Simulation summary

[HSE03] tetragonal Cu2HfMg [P4/mmm]: theoretical band gap = 0.00 eV
[hybrid DFT (HSE06)] KCd2AlSe4 [I-4], at 2 GPa: theoretical minimum direct band gap = 2.179 eV
[DFT (PBEsol)] LaMn2AlGaB [P4mm]: transverse sound velocity v_t of the polycrystalline aggregate = 3.747 km/s, elastic Debye temperature θ_D = 496.6 K
[hybrid DFT (HSE06)] trigonal Cd3Hg2MgS6 [P3m1]: mass density = 5.246 g/cc, mean NN distance = 2.527 Å, lattice parameter a = 4.155 Å, c-axis length = 20.22 Å, mean distance between the sulfur site and the 4 closest atoms = 2.539 Å